We ran r2SCAN on tetragonal GaY2Si2 (space group P4/mbm) and found that its mean Bader basin volume (Y) is 16.0 Å³, its mean Bader basin volume (Ga) is 23.1 Å³ and its mean Bader basin volume (Si) is 23.8 Å³. When Sr2Rh3CuZn4 (space group P-4m2) is calculated with r2SCAN, the mean Bader basin volume (Sr) is 18.0 Å³, the mean Bader basin volume (Rh) is 23.5 Å³, the mean Bader basin volume (Cu) is 16.7 Å³ and the mean Bader basin volume (Zn) is 15.8 Å³. We ran r2SCAN+rVV10 on orthorhombic Au2BaSiTe4 (space group I222) and found that its mean Bader basin volume (Ba) is 29.9 Å³, its mean Bader basin volume (Au) is 28.5 Å³, its mean Bader basin volume (Si) is 16.0 Å³ and its mean Bader basin volume (Te) is 38.9 Å³. When PdPtCl6 (space group C2/m) is calculated with r2SCAN+rVV10, the mean Bader basin volume (Pd) is 15.8 Å³, the mean Bader basin volume (Pt) is 14.6 Å³ and the mean Bader basin volume (Cl) is 24.8 Å³. When CaLaRu2Si4 (space group Pm) is calculated with r2SCAN, the mean Bader basin volume (Ca) is 13.5 Å³, the mean Bader basin volume (La) is 21.3 Å³, the mean Bader basin volume (Ru) is 21.1 Å³ and the mean Bader basin volume (Si) is 18.0 Å³. We ran r2SCAN+rVV10 on monoclinic TlK2CsBr4 (space group P2/m) and found that its mean Bader basin volume (Cs) is 38.6 Å³, its mean Bader basin volume (K) is 22.3 Å³, its mean Bader basin volume (Tl) is 35.2 Å³ and its mean Bader basin volume (Br) is 46.0 Å³. When Sr2AuAl (space group Amm2) is calculated with r2SCAN, the mean Bader basin volume (Sr) is 23.7 Å³, the mean Bader basin volume (Au) is 47.0 Å³ and the mean Bader basin volume (Al) is 32.6 Å³. When NdNi2Sb2 (space group P4/nmm) is calculated with r2SCAN, the mean Bader basin volume (Nd) is 20.4 Å³, the mean Bader basin volume (Ni) is 15.2 Å³ and the mean Bader basin volume (Sb) is 24.0 Å³. When monoclinic Y6CTe2 (space group P21/c) is calculated with r2SCAN+rVV10, the mean Bader basin volume (Y) is 23.3 Å³, the mean Bader basin volume (C) is 20.7 Å³ and the mean Bader basin volume (Te) is 39.2 Å³. We ran r2SCAN on orthorhombic Pt2Pd5Mn (space group Pbam) and found that its mean Bader basin volume (Mn) is 10.2 Å³, its mean Bader basin volume (Pd) is 14.8 Å³ and its mean Bader basin volume (Pt) is 17.5 Å³. We ran r2SCAN on Eu2(CN2)F2 (space group P-3m1) and found that its mean Bader basin volume (Eu) is 19.2 Å³, its mean Bader basin volume (C) is 8.6 Å³, its mean Bader basin volume (N) is 19.6 Å³ and its mean Bader basin volume (F) is 14.8 Å³. When monoclinic VBaTlS4 (space group P21/m) is calculated with r2SCAN+rVV10, the mean Bader basin volume (Tl) is 30.8 Å³, the mean Bader basin volume (Ba) is 26.2 Å³, the mean Bader basin volume (V) is 9.5 Å³ and the mean Bader basin volume (S) is 30.9 Å³. We ran r2SCAN on monoclinic Ag2RbF5 (space group C2/c) and found that its mean Bader basin volume (Rb) is 26.8 Å³, its mean Bader basin volume (Ag) is 16.1 Å³ and its mean Bader basin volume (F) is 15.5 Å³. When orthorhombic Al3MoNb12 (space group Pmmm) is calculated with r2SCAN, the mean Bader basin volume (Nb) is 17.6 Å³, the mean Bader basin volume (Mo) is 20.2 Å³ and the mean Bader basin volume (Al) is 15.8 Å³. When tetragonal IrNi2W (space group I-4m2) is calculated with r2SCAN, the mean Bader basin volume (W) is 13.0 Å³, the mean Bader basin volume (Ni) is 10.5 Å³ and the mean Bader basin volume (Ir) is 16.7 Å³. When orthorhombic Pd8Ti2As (space group Immm) is calculated with r2SCAN, the mean Bader basin volume (Ti) is 9.7 Å³, the mean Bader basin volume (Pd) is 17.0 Å³ and the mean Bader basin volume (As) is 13.7 Å³.